Calculated properties

Crystal	Space group	System	Functional	Remark	Isotropic ⁹¹Zr hyperfine coupling a [MHz]
monoclinic zirconium oxide	-	Zr-site Mo (MoZr), charge 0, spin 1, about C1 symmetry, nucleus: Zr with 7 O at 2.06 to 2.26 Å, 3.45 Å from the atom with the most spin	PBEsol on HSE06 geometries	hardly checked against measurements for such a metal; the isotropic part is numerically unsure by about 3 MHz; the isotropic part lacks core polarization	-5.67
hafnium zirconate	Pc, #7	W-Y pair (WHf–YHf), polar orthorhombic phase, Hf and Zr in alternate (001) planes, charge -1, spin 1, about C1 symmetry, nucleus: Zr with 7 O at 2.04 to 2.31 Å, 3.43 Å from the atom with the most spin	PBEsol on HSE06 geometries	hardly checked against measurements for such a metal; the isotropic part is numerically unsure by about 3 MHz; the isotropic part lacks core polarization	-4.79